r²SCAN+rVV10 + harmonic transition-state theory predicts that an O vacancy near the interface between amorphous HfO2 and monolayer MoS2, HfO2 on top (3.1 Å into the amorphous HfO2 from interface 1, total charge +1, reaction: H in the O vacancy → the vacancy + H on a nearby anion) (remark: one path at one site in one model; only H's modes are counted; no tunnelling; not checked against measurements) has a forward kinetic isotope effect, k_H/k_D, at 125 °C of 1.7 and a forward kinetic isotope effect, k_H/k_D, at 400 °C of 1.5. rev-vdW-DF2 predicts that the reaction SiClI2* → SiI2* + Cl* on Si-terminated NbSi2(10-12) (remark: not checked against measurements; the surface itself rearranges) has a reaction energy at infinite separation of the adsorbed species of -0.41 eV. PBE0-D3(BJ)/SMD//B3LYP-D4 with no outer waters gives [MoO3F2(H2O)]2- + HF = [MoO2F3(OH)]2- + H2O (aqueous) (remark: not checked against measurements, and ωB97M-V/SMD's mean absolute error on binding constants is 8.1 log units) a logarithmic equilibrium constant log K at 25 °C of 6.8. PBEsol ΔSCF on r²SCAN+rVV10 geometries predicts that a C atom (in C2H6Si; bonded to 3 H and Si; one of 2 alike) of reacted SiMe2Cl2 (split into C2H6Si (on Ru) and 2 × Cl (on Al and Ru)) on clean (110)-oriented RuAl surface (surface coverage 1.00 nm⁻²) (remark: its lab check passed, but had no case like this; other products may be lower) has an E_B(C 1s) (E_F = 0, calibrated to one experimental line) of 283.51 eV. transition-state theory on ωB97M-V//r²SCAN+rVV10 gives the reaction SiH3Me → SiH2Me* + H* (opening one of the surface's Si-Ge bonds; SiH3Me = methylsilane) on Si0.5Ge0.5(100)-(2×1):H (1 H per dimer atom) (1.22 nm² slab cell, gas phase at 10 Pa) (remark: r2SCAN+rVV10 missed its lab check on sticking probabilities; one random arrangement of the alloy; with estimated vibrations) a log10(r_net / s⁻¹) per site at 150 °C, competing reactions neglected of -19.5, a log10(r_net / s⁻¹) per site at 250 °C, competing reactions neglected of -15.4, a log10(r_net / s⁻¹) per site at 350 °C, competing reactions neglected of -12.5 and a log10(r_net / s⁻¹) per site at 450 °C, competing reactions neglected of -10.5. LDA predicts that wurtzite ZnO with 25% Ca on the cation sublattice (no applied stress, one quasirandom Zn36Ca12O48 supercell, lowest-energy route found for polarity inversion of 48 f.u., path unconstrained) (remark: not checked against measurements) has a ΔE_sw (switching barrier) of 45.9 meV per formula unit. scalar-relativistic PBE0 predicts that an isolated pair of neutral C and V atoms (lowest electronic state found, relative to the separate atoms) (remark: not checked against measurements) has an interatomic potential energy U(r) at r = 1.4 Å of -2.810 eV. transition-state theory on rev-vdW-DF2//r²SCAN+rVV10 (no better than guessing on published processes) gives the initial uptake of tetrakis(dimethylamido)hafnium after the inhibitor (diethylamino)trimethylsilane (100 Pa; a full layer wherever it stays) on bare W(110) versus amorphous Si3N4 with 4.3 NH2 and 4.3 NH per nm² (precursor at 10 Pa) (remark: this method missed its lab check on sticking probabilities; first steps on ideal surfaces, not a film's selectivity; one patch of a glass that a learned potential made; the slab has a lower form; this approach missed its lab check on selectivity; uptake on W(110) may be too high) a log10(R_W(110)/R_Si3N4) for uptake at 150 °C of -15.8, a log10(R_W(110)/R_Si3N4) for uptake at 250 °C of -12.8 and a log10(R_W(110)/R_Si3N4) for uptake at 350 °C of -10.8.